Computed values

Holes in PtRb₂Te₂ [Immm] was studied in HSE06 + SOC, where its peak thermoelectric power factor per relaxation time at room temperature equals 15 ×10¹⁰ W/(m K² s), its peak thermoelectric power factor per relaxation time at 600 K equals 42 ×10¹⁰ W/(m K² s) and its peak thermoelectric power factor per relaxation time at 900 K equals 63 ×10¹⁰ W/(m K² s).

Within r2SCAN, benitoite-type barium zirconium silicate is found to have a powder d_eff of 0.35 pm/V, a maximum second-order NLO coefficient d for co-polarized fundamental and SH waves of 0.51 pm/V and a Miller's delta of 0.054 pm/V.

Within r2SCAN, Gd₂SiO₅ (gadolinium oxyorthosilicate) [P2₁/c] is found to have an rms vibrational amplitude of gadolinium along a single axis at T = 298 K of 0.069 Å, an rms vibrational amplitude of silicon along a single axis at T = 298 K of 0.065 Å and an rms vibrational amplitude of oxygen along a single axis at T = 298 K of 0.089 Å.

Within r²SCAN and r²SCAN+rVV10, spinel CdLu₂Se₄ is found to have a static relative permittivity of 13.2.

TiNb(PO₄)₃ (niobium titanium phosphate) [R3c] was studied in r2SCAN, where its C11 equals 236 GPa, its C12 equals 114 GPa, its C13 equals 84.5 GPa, its C33 equals 74.4 GPa, its C44 equals 48.6 GPa and its C14 equals -10.3 GPa.

NiInCr4S8 [F-43m] was studied in r2SCAN (remark: without LO-TO splitting), where its highest-frequency Γ mode without LO–TO splitting equals 406 1/cm.

Within r2SCAN, AsMgO₅V [P2₁2₁2₁] (at a temperature of 300 K) is found to have a phonon frequency at 50% of cumulative κ_lat (grain size 100 nm) of 72 1/cm and a phonon frequency at 90% of cumulative κ_lat (grain size 100 nm) of 311 1/cm.

Within r²SCAN + SOC, electrons in B₂KO₆Sb [Cc] is found to have a peak thermoelectric power factor per relaxation time at room temperature of 3.3 ×10¹⁰ W/(m K² s), a peak thermoelectric power factor per relaxation time at 600 K of 9.1 ×10¹⁰ W/(m K² s) and a peak thermoelectric power factor per relaxation time at 900 K of 16 ×10¹⁰ W/(m K² s).

BeCN₂ [Cm] was studied in r²SCAN and r²SCAN+rVV10, where its highest polar longitudinal optical phonon frequency equals 1748 1/cm.

CaO₆RuZr [P-31c] was studied in r2SCAN, where its rms vibrational amplitude of calcium along a single axis at T = 0 K equals 0.050 Å, its rms vibrational amplitude of zirconium along a single axis at T = 0 K equals 0.045 Å, its rms vibrational amplitude of ruthenium along a single axis at T = 0 K equals 0.035 Å and its rms vibrational amplitude of oxygen along a single axis at T = 0 K equals 0.059 Å.

Holes in Li₂Sn(OH)₆·2H₂O [P2₁/c] was studied in HSE06 + SOC (remark: The holes are so heavy that they may hop rather than move in bands, which the calculation assumes), where its 300 K Seebeck coefficient when doped to 1e+18 carriers per cubic centimeter equals 828 uV/K, its 300 K Seebeck coefficient when doped to 1e+19 carriers per cubic centimeter equals 630 uV/K, its 300 K Seebeck coefficient when doped to 1e+20 carriers per cubic centimeter equals 431 uV/K and its 300 K Seebeck coefficient when doped to 1e+21 carriers per cubic centimeter equals 230 uV/K.

Ca₂O₈Sn₃ [P6₃mc] was studied in r2SCAN, where its largest linear electro-optic coefficient equals 2.38 pm/V, its (n³r)_max equals 12.5 pm/V and its maximum electro-optic figure of merit n³r/ε (ε along the field) equals 1.58 pm/V.